Computed values

intermetallic RhCoPt2 [R-3m]; PET-OMat-S (machine-learned potential) (remark: without LO-TO splitting); highest zone-center phonon 246 cm-1
intermetallic MnAgAl2(110) surface [P4/mmm], 3.9 Å film; GGA-PBEsol; surface energy 1.58 J/m2
intermetallic LaYAgCu, slab cut parallel to the (110) plane, about 8 Å thick, with Zn for the outermost Ag; HSE; density of states within about 0.2 eV of the Fermi level 0.713 states/eV per atom
cadmium carbodiimide (CdCN2) [R-3m], Fe at the Cd position, 1 in 13; r²SCAN (remark: doubtful: the run may have ended in a false, metastable or unconverged electronic or spin state); substitution energy 0.74 eV
Rb2CuVS4 [Fddd], Mo substituting for V, 1 in 4; HSE; calculated gap between filled and empty levels 1.212 eV; net spin moment of the cell 1 μB; largest spin moment on one atom 0.764 μB
intermetallic Sc2Pt2Ga(100) surface [Immm], 8.5 Å film; GGA-PBEsol; work function 4.25 eV
intermetallic Pd3AuZn(001) surface [C2/c], 4.5 Å film; r²SCAN; mean distance to the nearest neighbour 2.671 Å; distance between the film's outermost nuclei 2.544 Å; shortest distance between two atoms 2.627 Å
La2FeAlO6 [C2/m], Zn substituting for Al, 1 in 4; r²SCAN (remark: not the ground state); lattice constant a 9.513 Å; lattice constant b 5.454 Å; lattice constant c 5.517 Å; mean distance from the doped site to its 6 nearest neighbours 2.029 Å; change in volume per atom 0.884 %
In4GaPAs4 [Cm], (010) surface, 6.3 Å film; GGA-PBEsol; ionization potential 5.00 eV
MgAl2Se4 (magnesium aluminum selenide) [I-42m]; DD-r2SCANH; calculated band gap 3.69 eV
Ti3WMo2B4 (titanium tungsten molybdenum boride) [Amm2]; r²SCAN; lattice constant a 3.158 Å; lattice constant b 8.448 Å; lattice constant c 8.467 Å
Sc3Pd12Al [P4/mmm], Cu substituting for Pd (site 2 of 5), 1 in 24; r²SCAN; density of states within about 0.4 eV of the Fermi level 0.572 states/eV per atom
VPt3S4Se4, Fe at the Pt position (next to 3 S and 3 Se) in a sheet, 1 in 9; r²SCAN; substitution energy 0.74 eV
In4GaAs5 [I-4], (100) surface, 4.7 Å film; GGA-PBEsol; surface energy 0.85 J/m2
ordered Ga0.4Al0.6(10-11) surface [R-3m], 7.5 Å film; r²SCAN; mean distance to the nearest neighbour 2.636 Å; distance between the film's outermost nuclei 6.891 Å; shortest distance between two atoms 2.589 Å
wurtzite beryllia [P63mc], Si at the Be position, 1 in 24; mBEEF; calculated widest gap near the Fermi level 3.656 eV; calculated gap between filled and empty levels 3.655 eV [measured: undoped BeO (P63mc): band gap = 10.5 eV (300 K, average over anisotropy)]
intermetallic Fe5Pt2PdNi2 [P4/mmm]; EV93; magnetic moment 1.65 μB/atom
TlCO2H [Pnna]; HSE; volume 17.6 Å³/atom
intermetallic Pt3Sn(10-10) surface [P63/mmc], 9.8 Å film; GGA-PBEsol; calculated band gap 0.00 eV
vanadium(II) sulfide (VS) [P-6m2], neutral vanadium monovacancy, 36-atom cell; r2SCAN-L; density of states within about 0.4 eV of the Fermi level 0.704 states/eV per atom
MgScNb2N4 (magnesium scandium niobium nitride) [P2/m], neutral Sc monovacancy, 32-atom cell, from the pure elements; r²SCAN; formation energy 4.22 eV
Pt2CuAl [P4/mmm], Si substituting for Al, 1 in 8; r2SCAN+SOC; density of states within about 0.4 eV of the Fermi level 0.213 states/eV per atom
CaPdAgSi2 (calcium palladium silver silicide) [I-4m2], (100) surface, 10.5 Å film; HSE (remark: doubtful: it includes the strain energy of another functional's geometry); surface energy 1.12 J/m2
LuCo3B2 (lutetium cobalt boride) [P6/mmm], Zr at the Lu position, 1 in 6; HSE; density of states within about 0.4 eV of the Fermi level 0.273 states/eV per atom
Zr5BN4 [I4/m], neutral Zr monovacancy (next to 1 B and 5 N), 30-atom cell, from the pure elements; HSE (remark: doubtful: it includes the strain energy of another functional's geometry); formation energy 4.63 eV
GaAlSe3 (gallium aluminum selenide) [C2/m], 2D slab, 2 layers; r2SCAN+D3(BJ); mean distance to the nearest neighbour 2.398 Å; height between the outermost atoms 19.07 Å; mean spacing of the layers 10.42 Å
intermetallic Ti4Nb3 [I4/mmm]; r²SCAN; lattice constant a 3.300 Å; lattice constant c 22.50 Å; density 6.375 g/cm³; mean distance to the nearest neighbour 2.803 Å; shortest distance between two atoms 2.780 Å
CrB-type ScSi [Cmcm], (100) surface, 5.9 Å film; HSE; density of states within about 0.2 eV of the Fermi level 0.831 states/eV per atom
WMo5C3 (tungsten molybdenum carbide) [Cm], neutral C monovacancy (next to 4 Mo and 2 W), 36-atom cell, from the pure elements; GGA-PBEsol; formation energy 0.53 eV
MnAlB (manganese aluminum boride) [C2/m], neutral Al monovacancy, 36-atom cell, from the pure elements; LDA (remark: doubtful: it includes the strain energy of another functional's geometry); formation energy 2.65 eV
intermetallic NbV3Au2 [Amm2]; RPA@r2SCAN; formation energy -0.05 eV/atom
orthorhombic copper cadmium germanium selenide(010) surface, 13.7 Å film; HSE; surface energy 0.54 J/m2